[transition-state theory on rev-vdW-DF2//r²SCAN+rVV10 (no better than guessing on published processes)] bare Ru(0001) versus hydroxylated monoclinic ZrO2(-111), with 4.5 bridging OH per nm², initial uptake of bis(ethylcyclopentadienyl)ruthenium after the inhibitor bis(dimethylamino)dimethylsilane (100 Pa; a layer with a one-molecule gap in each cell wherever it stays), precursor at 10 Pa (remark: this method missed its lab check on sticking probabilities; first steps on ideal surfaces, not a film's selectivity; this approach missed its lab check on selectivity; uptake on Ru(0001) may be too high; uptake on ZrO2 may be too low): log10(R_Ru(0001)/R_ZrO2) for uptake at 150 °C = 26.0